{"compound": "Si0.5Ge0.5(100)-(2×1), with one H on each dimer atom, then modified (added O: 13.1 per nm²)", "system": "recoil ejection of H from the surface, kick along the outward normal to the H atom, which has 1 H-O bond to the surface and is outermost, 1.22 nm² cell at 0 K", "method": "r²SCAN+rVV10 on r²SCAN geometries", "remark": "not checked against measurements", "rigid dissociation energy for loss of neutral H (no atoms relaxed) [eV]": 5.24}
{"compound": "Si(110):H (one H per top Si atom) plus 3.2 nm⁻² of extra H", "system": "recoil ejection of SiH3 from the surface, kick along the outward normal to the group SiH3 as a whole, which has 1 Si-Si bond to the surface and whose Si lies 0.91 Å below the highest atom, 1.25 nm² cell at 0 K", "method": "PBEsol on r²SCAN geometries", "remark": "the same calculation in r2SCAN missed its lab check on differences between elements' cohesive energies", "neutral SiH3 removal energy at frozen geometry [eV]": 3.04}
{"compound": "initially bare Al(110), then modified (added Cl: 4.4 per nm²)", "system": "recoil ejection of AlCl from the surface, kick along the outward normal to the group fragment of 1 Al and 1 Cl as a whole with ligands that it shared with its neighbours, which has 7 Al-Al, 1 Al-Cl and 1 Cl-Al bonds to the surface and whose Al lies 2.12 Å below the highest atom, 0.90 nm² cell at 0 K", "method": "r²SCAN+rVV10 on r²SCAN geometries", "remark": "the same calculation in r2SCAN missed its lab check on differences between elements' cohesive energies", "frozen-atom removal energy (to take neutral fragment of 1 Al and 1 Cl far away with every atom frozen) [eV]": 3.15}
{"compound": "a-HfO2 with 6.7 OH per nm², modified by swapping OH for Cl at 1.7 per nm²", "system": "recoil ejection of HfCl from the surface, kick along the outward normal to the group HfCl as a whole with ligands that it shared with its neighbours, which has 6 Hf-O and 1 Cl-Hf bonds to the surface and whose Hf lies 3.57 Å below the highest atom, 1.19 nm² cell at 0 K", "method": "r²SCAN+rVV10 on r²SCAN geometries", "remark": "not checked against measurements; a learned potential made the glass", "neutral HfCl removal energy at frozen geometry [eV]": 22.45}
{"compound": "rearranged form of bare β-Si3N4(0001)", "system": "recoil ejection of Si from the surface, kick 50° from the outward normal at a random open azimuth to the Si atom, which has 3 Si-N bonds to the surface and lies 0.66 Å below the highest atom, 1.50 nm² cell at 0 K", "method": "HSE06 on r²SCAN geometries", "remark": "not checked against measurements", "rigid dissociation energy for loss of neutral Si (no atoms relaxed) [eV]": 13.29}
{"compound": "O/Cu(111) at a coverage of 1.5 atoms/nm²", "system": "recoil ejection of O from the surface, kick along the outward normal to the O atom, which has 3 O-Cu bonds to the surface and is outermost, 0.66 nm² cell at 0 K", "method": "r²SCAN+rVV10 on r²SCAN geometries", "remark": "the same calculation in r2SCAN missed its lab check on differences between elements' cohesive energies", "rigid dissociation energy for loss of neutral O (no atoms relaxed) [eV]": 4.82}
{"compound": "HF-modified (5.5 nm⁻²) reconstructed a-SiO2 surface with free OH", "system": "recoil ejection of HF from the surface, kick along the outward normal to the group HF as a whole, which has no covalent bonds to the surface and whose F lies 2.78 Å below the highest atom, 1.45 nm² cell at 0 K", "method": "RPBE on r²SCAN geometries", "remark": "not checked against measurements; a learned potential made the glass", "neutral HF removal energy at frozen geometry [eV]": 0.21}
{"compound": "initially bare W(110), then modified (added O: 10.6 per nm²)", "system": "recoil ejection of W from the surface, kick along the outward normal to the W atom, which has 10 W-W and 3 W-O bonds to the surface and lies 1.16 Å below the highest atom, 0.85 nm² cell at 0 K", "method": "DFT-r2SCAN", "remark": "this method missed its lab check on differences between elements' cohesive energies; the free atom's calculated spin isn't the real one's", "rigid dissociation energy for loss of neutral W (no atoms relaxed) [eV]": 12.62}
{"compound": "initially bare Mo(110), then modified (added S: 7.2 per nm²)", "system": "recoil ejection of MoS from the surface, kick along the outward normal to the group MoS as a whole with ligands that it shared with its neighbours, which has 10 Mo-Mo, 1 Mo-S and 3 S-Mo bonds to the surface and whose Mo lies 1.72 Å below the highest atom, 0.84 nm² cell at 0 K", "method": "RPBE on r²SCAN geometries", "remark": "the same calculation in r2SCAN missed its lab check on differences between elements' cohesive energies", "neutral MoS removal energy at frozen geometry [eV]": 9.18}
{"compound": "single-layer MoS2 in which S has been replaced by F at a density of 2.9 per square nanometre", "system": "recoil ejection of MoF from the surface, kick along the outward normal to the group MoF as a whole with ligands that it shared with its neighbours, which has 5 Mo-S and 1 F-Mo bonds to the surface and whose Mo lies 1.53 Å below the highest atom, 1.40 nm² cell at 0 K", "method": "RPBE on r²SCAN geometries", "remark": "not checked against measurements", "neutral MoF removal energy at frozen geometry [eV]": 10.19}
{"compound": "germanium (100) (clean p(2×2) asymmetric-dimer starting surface, HCl uptake 3.1 nm⁻²)", "system": "recoil ejection of GeCl from the surface, kick along the outward normal to the group GeCl as a whole, which has 3 Ge-Ge bonds to the surface and whose Ge lies 2.03 Å below the highest atom, 1.28 nm² cell at 0 K", "method": "PBEsol on r²SCAN geometries", "remark": "the same calculation in r2SCAN missed its lab check on differences between elements' cohesive energies", "neutral GeCl removal energy at frozen geometry [eV]": 5.05}
{"compound": "initially bare Ru(10-10), then modified (added O: 17.4 per nm²)", "system": "recoil ejection of O from the surface, kick along the outward normal to the O atom, which has 2 O-Ru bonds to the surface and is outermost, 0.92 nm² cell at 0 K", "method": "RPBE on r²SCAN geometries", "remark": "the same calculation in r2SCAN missed its lab check on differences between elements' cohesive energies", "rigid dissociation energy for loss of neutral O (no atoms relaxed) [eV]": 5.55}